Simulation summary

| formula | system | method | remark | surface binding energy of the solute relative to a substitutional site in bulk Cu, negative for binding, at the most stable site on either fracture surface [eV] |
|---|---|---|---|---|
| S at the fcc Cu Σ5 (310)[001] symmetric tilt GB | one solute per 0.81 nm² of boundary area | DFT (r2SCAN) | not checked against measurements | -2.72 |